Calculated properties

CdSe3TeZn3 (Cm, no. 8)
functional: PET-OMAD-S (machine-learned potential)
mean atomic volume: 25.2 A^3/atom

Al4SrY (F-43m, no. 216)
functional: vdW-DF2
mean atomic volume: 22.5 A^3/atom

Ca4SrO5 (I4/m)
functional: r²SCAN
E_f: -3.15 eV/atom

Mg2CuInS4 (I-42m)
functional: PET-OMat-S (machine-learned potential)
E_f: -0.95 eV/atom

AlPt5Si (P4/mmm, no. 123)
functional: r²SCAN+SOC
E_f: -0.70 eV/atom

Al4As3P (R3m, no. 160), at 6 GPa
functional: r²SCAN
frequency of the lowest Γ-point optical mode (negative values denote imaginary frequencies): 61.85 cm-1
average lattice thermal conductivity at room temperature: 64.02 W/(m K)
lattice thermal conductivity κ_⊥ (normal to c) at room temperature: 70.20 W/(m K)
directionally averaged lattice thermal conductivity at room temperature without isotope scattering: 64.02 W/(m K)

CaRhP (I41md)
functional: optB88-vdW
mean atomic volume: 19.3 A^3/atom

NbFeIr6 (P-6m2)
functional: PET-OMat-S (machine-learned potential)
remark: not the ground state
G_Hill: 133.7 GPa
VRH Young's modulus: 346.0 GPa
max. Γ phonon freq. (computed cell): 227.2 cm-1
mixing energy relative to NbIr3 and FeIr3 in the P63/mmc structure: 40.82 meV atom⁻¹
ν_H: 0.294
longitudinal sound speed in the polycrystalline material: 4.980 km/s

Se3TeZn4 (P-43m, no. 215)
functional: PET-MAD-S 1.6 (machine-learned potential)
mean atomic volume: 24.1 A^3/atom

scheelite lutetium orthovanadate
functional: GGA-PBEsol
frequency of the lowest Γ-point optical mode (negative values denote imaginary frequencies): 111.2 cm-1
average lattice thermal conductivity at room temperature: 5.635 W/(m K)
lattice thermal conductivity κ_⊥ (normal to c) at room temperature: 5.929 W/(m K)
lattice thermal conductivity in the c direction at room temperature: 5.046 W/(m K)
directionally averaged lattice thermal conductivity at room temperature without isotope scattering: 5.637 W/(m K)
experiment: LuVO4 (I41/amd): thermal conductivity 7.5 W/(m K) (single crystal, along a, undoped, approximate literature average); LuVO4 (zircon type, I41/amd): thermal conductivity 9.77 W/(m K) (along c)

AlIn4Sb5 (R3m, no. 160)
functional: r²SCAN
C13: 24.78 GPa
C33: 88.52 GPa
C44: 21.32 GPa
ν_H: 0.275
Vickers hardness H_V from an empirical formula: 3.654 GPa
longitudinal sound speed in the polycrystalline material: 3.818 km/s

GaIn3S2Se4 (Cm, no. 8)
functional: GGA-PBEsol
static dielectric constant: 8.6

Mo2NbSi6 (C222, no. 21), -2% biaxial strain in the (001) plane
functional: r²SCAN
longest center-to-vertex distance in the Nb coordination polyhedron: 2.664 angstrom
ε_⊥ (normal to the (001) plane): 0.942 %

CaO8P2Sn (C2/m, no. 12)
functional: MACE-MPA-0 (machine-learned potential)
remark: without LO-TO splitting
highest phonon wavenumber at q = 0 (without LO–TO splitting): 1152 cm-1

CaCoLaRh (Amm2, no. 38)
functional: PBEsol+SOC
DOS near E_F (about ±0.2 eV): 0.825 states/eV per atom
maximum atom-resolved spin moment: 0.703 μ_B
magnitude of the largest atomic orbital magnetic moment: 0.065 μ_B

CdHgSTe (Pmm2, no. 25), +0.8% biaxial strain in the (001) plane
functional: r²SCAN
lattice parameter along the a axis: 4.472 angstrom
b-axis lattice constant: 4.475 angstrom
unit cell dimension c: 12.10 angstrom
density: 6.484 g/cc
nearest-neighbor distance averaged over all atoms: 2.674 angstrom
smallest first-neighbour distance of cadmium: 2.574 angstrom